| Compound | Symmetry | Theory | Theoretical band gap [eV] |
|---|---|---|---|
| La8Mg3Co2 | C2/m | r2SCAN | 0.0 |
| MnIr7 | Fm-3m | HSE06 | 0.0 |
| HfIr2Si2 | I4/mmm | r2SCAN | 0.0 |
| Na4BiSc3S8 | R-3m | r2SCAN | 2.0 |
| C18H9BBrF2N3 | P-1 | HSE06 | 2.1 |
| C28H28N2NiO2S4 | P-1 | HSE06 | 3.1 |
| MnPt3Ga2 | C2/m | r2SCAN | 0.0 |
| Ca3PdAu8 | R3m | HSE06 | 0.0 |
| AcMn3Ga4O12 | Im-3 | HSE06 | 4.3 |
| Mg3ZrZn4 | P4/mmm | r2SCAN | 0.0 |
| Rb3LiOsO4 | C2/c | HSE06 | 2.1 |
| BeFe2Br8 | P1 | r²SCAN+U+rVV10 | 1.9 |